First-principles data

According to r²SCAN+rVV10, a surface Ru atom (bonded to 3 H and 9 Ru, and to Zr of the adsorbate; level with the adsorbate-free surface's top heavy atom) beside intact adsorbed Zr(NMe2)4 on (0001) surface of ruthenium with every fcc hollow occupied by one hydrogen atom (at a coverage of 0.99/nm²) (remark: partly dissociated, with a bond stretched by over 18%; a bond of the surface opens) has a Ru-H bond length (min) of 1.87 angstrom, a maximum Ru–H bond length of 1.97 angstrom, a length of the shortest ruthenium–ruthenium bond of 2.64 angstrom, a largest bonded Ru–Ru distance of 2.72 angstrom and a r(Ru_surf–Zr_ads) of 3.47 angstrom.